AuCd2GaO4 [#121] was studied in optB86b-vdW (remark: doubtful: it includes the strain energy of another functional's geometry), where its ΔEf equals -1.1 eV atom⁻¹. GeLi2PbS4 [#121] was studied in HSE, where its ΔEf equals -0.9 eV atom⁻¹. Within MACE-MPA-0+D3(BJ) (machine-learned potential), Mg2Zn3S4Se [I-4m2] is found to have a ΔEf of -1.0 eV atom⁻¹. Within r²SCAN, ordered Ge0.5Si1.5C3 [#8] is found to have a ΔEf of 0.5 eV atom⁻¹. Within HSE, Cu3AgBr4 [P-43m] is found to have a ΔEf of -0.5 eV atom⁻¹. BaO7SrV2 [#5] was studied in GGA-PBEsol, where its ΔEf equals -2.8 eV atom⁻¹. CaInLiS3 [#12] was studied in r²SCAN, where its ΔEf equals -1.5 eV atom⁻¹. Within RPA@r²SCAN, AlNb [#65] is found to have a ΔEf of -0.3 eV atom⁻¹.